{"formula": "low-density a-InGaZnO₄ model with ρ = 5.53 g·cm⁻³", "case": "O atom (bonded to 1 In, 1 Ga and 2 Zn; 3.38 Å from the defect) at interstitial H (charge -1; as H on metal; nearest metals Zn at 1.6 Å, In at 2.0 Å, Zn at 3.2 Å, Zn at 3.3 Å and In at 3.7 Å)", "xc": "r²SCAN", "remark": "such values missed their lab check; a learned potential made the glass; usually not the lowest form at this charge", "quadrupole coupling C_Q of ¹⁷O [MHz]": -2.20, "field-gradient asymmetry η": 0.84}
{"formula": "low quartz (silica)", "case": "carbon substitutional on silicon complexed with a carbon substitutional on oxygen, charge +1, spin 1/2, about C1 symmetry, nucleus: Si with 3 O at 1.60 to 1.62 Å and 1 C at 1.93 Å, 1.93 Å from the atom with the most spin", "xc": "HSE06", "remark": "the isotropic part lacks core polarization", "isotropic ²⁹Si hyperfine coupling a [MHz]": 43.1, "axial ²⁹Si hyperfine coupling b (A∥ = a + 2b) [MHz]": 1.70}